Computed values

At the r²SCAN+rVV10 level, Sc3AlC3 in Pmma, no. 51 shows an enthalpy of formation of -0.6 eV/atom.
According to r²SCAN+U, low-temperature clinopyroxene LiVSi2O6 has an enthalpy of formation of -2.9 eV/atom.
According to DFT-r2SCAN, calcium tellurate in Pbcn, no. 60 has an enthalpy of formation of -2.0 eV/atom.
At the r²SCAN+rVV10 level, KZnAs in P4/nmm, no. 129 shows an enthalpy of formation of -0.6 eV/atom.
At the DFT-r2SCAN level, Na3GeO3(NH2) in P-1, no. 2 shows an enthalpy of formation of -1.4 eV/atom.
At the DFT-r2SCAN level, TiTaSi in I4/mmm, no. 139 shows an enthalpy of formation of -0.6 eV/atom.
According to DFT-r2SCAN, LiIrAl2 in Fm-3m has an enthalpy of formation of -0.8 eV/atom.
According to DFT-r2SCAN, CaTa2C3 in P-3m1 has an enthalpy of formation of -0.4 eV/atom.
According to DFT-r2SCAN, Zr24RuW7N48 in Cm has an enthalpy of formation of -1.4 eV/atom.
At the r²SCAN+rVV10 level, Cs2Zr(BO3)2 in R-3m, no. 166 shows an enthalpy of formation of -2.8 eV/atom.
According to optB86b-vdW, tetragonal LaBiOS2 has an enthalpy of formation of -1.9 eV/atom.
At the r²SCAN+rVV10 level, CaY2Te4 in P2/m, no. 10 shows an enthalpy of formation of -1.7 eV/atom.
According to r²SCAN+rVV10, CaCd2Te3 in Cc, no. 9 has an enthalpy of formation of -0.9 eV/atom.
According to r²SCAN+rVV10, Ag3TeSe4 in Cmmm, no. 65 has an enthalpy of formation of -0.1 eV/atom.
At the DFT-r2SCAN level, Sm2Pd5Cu5 in Pmmm shows an enthalpy of formation of -0.5 eV/atom.
According to DFT-r2SCAN, Mg3Pd in P6_3/mmc, no. 194 has an enthalpy of formation of -0.4 eV/atom.
At the r²SCAN+rVV10 level, CaGa2Te4 in Cccm, no. 66 shows an enthalpy of formation of -0.8 eV/atom.
At the DFT-r2SCAN level, Sc3ReO in Pm-3m shows an enthalpy of formation of -1.3 eV/atom.
According to r²SCAN+rVV10, Nb2Cr2C3 in C2/m has an enthalpy of formation of -0.4 eV/atom.
According to DFT-r2SCAN, L12 Fe3Ni in Pm-3m, no. 221 has an enthalpy of formation of 0.0 eV/atom.
At the DFT-r2SCAN level, barium zinc diphosphate in P-1, no. 2 shows an enthalpy of formation of -2.6 eV/atom.
At the DFT-r2SCAN level, Ti3Co2In3 in P-62m, no. 189 shows an enthalpy of formation of -0.3 eV/atom.
At the r²SCAN+rVV10 level, CdGaSbSe in R3m, no. 160 shows an enthalpy of formation of -0.5 eV/atom.
According to r²SCAN+rVV10, BaAu2As4 in Fddd, no. 70 has an enthalpy of formation of -0.5 eV/atom.